rutile germanium dioxide (P42/mnm); HSE06; theoretical energy gap 3.82 eV [experiment: optical gap = 5.35 eV (rutile, direct-allowed transition)]